| crystal | functional | remark | hop frequency per pathway on the terrace at 25 °C [s⁻¹] | hop frequency per pathway on the terrace at 100 °C [s⁻¹] | hop frequency per pathway on the terrace at 250 °C [s⁻¹] | hop frequency per pathway on the terrace at 400 °C [s⁻¹] |
|---|---|---|---|---|---|---|
| isolated Mg adatom on Cu(111) at an A step (square microfacet) | transition-state theory on r²SCAN+rVV10 | this method missed its lab check on barriers; only a scale, as the barrier is under 3 kT | 6.8e+11 | 8.4e+11 | 1.1e+12 | 1.2e+12 |
| a single Zr adatom at an A step (with a square microfacet) of Ni(111) | transition-state theory on r²SCAN+rVV10 with RPBE's prefactor | this method missed its lab check on barriers; only a scale, as the barrier is under 3 kT | 1.6e+11 | 2.7e+11 | 4.8e+11 | 6.7e+11 |